DFT results

According to r²SCAN, WGdBaKO6 (F-43m) has an energy separation between the spin-up and spin-down valence band maxima of 0.01 eV and a fully spin-polarised energy range at the bottom of the conduction band of 0.15 eV.

At the r²SCAN+U level, VMg4O5 (I4/m) shows a shear modulus μ of 129 GPa, a Young's modulus E of 309 GPa, a Poisson ratio of 0.20, a crystallographic density Dx of 3.99 g/cm^3, a bulk modulus −V(∂P/∂V) of 171 GPa and a Ranganathan–Ostoja-Starzewski anisotropy index of 0.01.

According to r²SCAN, Pt2RhNi (P4/mmm) has a Ni-site Vzz of 1.04 ×10²¹ V/m², an electric field gradient asymmetry η at the nickel nucleus of 0.00, an unsigned quadrupole coupling constant (QCC) of Ni of 4.08 MHz, a Ni NQR frequency ν_NQR (highest line) of 2.04 MHz, a Rh-site Vzz of -1.14 ×10²¹ V/m² and an electric field gradient asymmetry η at the rhodium nucleus of 0.00.

At the r²SCAN level, Mg5Pd4Pt (P4/mmm) shows a formation enthalpy of -0.75 eV/atom.